Computed values

C<sub>4</sub>H<sub>2</sub>O<sub>4</sub>Pb (space group P2<sub>1</sub>/c) by HSE -> computed band gap 4.41 eV
SrAc<sub>2</sub>PtO<sub>6</sub> (space group P2<sub>1</sub>/c) by r²SCAN -> mean Bader atomic volume of strontium 15.0 Å3, mean Bader atomic volume of platinum 12.5 Å3, mean Bader atomic volume of actinium 21.8 Å3, mean Bader atomic volume of oxygen 13.7 Å3
YAgIn (space group P6<sub>3</sub>/mmc) by r²SCAN -> D(E<sub>F</sub>) 0.56 per eV per atom
Ag<sub>2</sub>AuF (space group P4/mmm) by r²SCAN -> nearest-neighbour Ag–F distance 2.59 Å, shortest Au–Au distance 2.89 Å